r2SCAN molecular dynamics predicts that the recoil ejection of F from the surface of rearranged form of fluorinated β-Ga2O3(010), with terminal F and bridging F (kick 25° from the outward normal at a random open azimuth to the F atom, which has 1 F-Ga bond to the surface and is outermost, 1.37 nm² cell at 0 K, one trajectory after a recoil of 6.078 eV) has a highest force resisting the escape of F from the surface of 4.24 eV/Å, a vertical rise Δz of F at maximum force of 0.48 Å, a polar angle of the outgoing velocity as the F comes free of 48 deg, a lateral KE of the ejected F as it comes clear of 0.38 eV, a slab kinetic energy as the F atom clears the surface of 0.16 eV and a maximum slab-atom displacement d$_{max}$ as the F clears the surface of 0.33 Å.